DFT results

## Sc5GeS4 in I4/m
SevenNet-l3i5 (machine-learned potential) results
C44: 34.29 GPa
Hill-averaged Poisson ratio: 0.303
aggregate compressional wave velocity V$_P$: 6.250 km s⁻¹
shear sound speed (polycrystalline): 3.324 km s⁻¹
Debye temperature from elastic constants: 416.9 K

## Ag$_6$Pd in R$\bar{3}$
MACE-MPA-0 (machine-learned potential) results
C44: 26.20 GPa
Hill-averaged Poisson ratio: 0.350
aggregate compressional wave velocity V$_P$: 3.607 km s⁻¹
shear sound speed (polycrystalline): 1.731 km s⁻¹
Debye temperature from elastic constants: 223.0 K

## LaIrPtSi$_2$ in P4/nmm
SevenNet-l3i5 (machine-learned potential) results
C44: 58.06 GPa
Hill-averaged Poisson ratio: 0.348
aggregate compressional wave velocity V$_P$: 4.481 km s⁻¹
shear sound speed (polycrystalline): 2.166 km s⁻¹
Debye temperature from elastic constants: 276.1 K

## Al5P2As3 in I-4m2
PET-MAD-S 1.6 (machine-learned potential) results
C44: 55.38 GPa
Hill-averaged Poisson ratio: 0.253
H$_V$ (empirical estimate): 6.434 GPa
aggregate compressional wave velocity V$_P$: 6.357 km s⁻¹
shear sound speed (polycrystalline): 3.654 km s⁻¹
Debye temperature from elastic constants: 431.6 K

## Zr2TiSi2 in P4/mbm
PET-OMAD-S (machine-learned potential) results
C44: 99.23 GPa
Hill-averaged Poisson ratio: 0.268
aggregate compressional wave velocity V$_P$: 6.367 km s⁻¹
shear sound speed (polycrystalline): 3.586 km s⁻¹
Debye temperature from elastic constants: 459.8 K

## Ti$_2$Cd in P6$_3$/mmc
MACE-MPA-0 (machine-learned potential) results
C44: 37.97 GPa
Hill-averaged Poisson ratio: 0.294
aggregate compressional wave velocity V$_P$: 5.295 km s⁻¹
shear sound speed (polycrystalline): 2.861 km s⁻¹
Debye temperature from elastic constants: 359.9 K

## LiCoSi$_2$O$_6$ in R3
CHGNet 0.3.0 (machine-learned potential) results
C44: 92.36 GPa
Hill-averaged Poisson ratio: 0.285
aggregate compressional wave velocity V$_P$: 8.599 km s⁻¹
shear sound speed (polycrystalline): 4.714 km s⁻¹
Debye temperature from elastic constants: 777.1 K

## Pb$_4$SnS$_2$Se$_3$ in R$\bar{3}$m
PET-OMat-S (machine-learned potential) results
C44: 38.61 GPa
Hill-averaged Poisson ratio: 0.286
aggregate compressional wave velocity V$_P$: 3.302 km s⁻¹
shear sound speed (polycrystalline): 1.809 km s⁻¹
Debye temperature from elastic constants: 196.8 K